compound & symmetry & system & method & result \\
\hline
AlAsBiIn & R3m & fixed InAlAsSb cell & PBE0 & computed E$_g$ (direct) 0.732 eV \\
Al$_6$Co$_2$Pt & P4/mmm & pressurized to 4 GPa & r²SCAN & D(E) averaged from about 0.2 eV below to about 0.2 eV above E$_F$ 0.448 states/eV per atom \\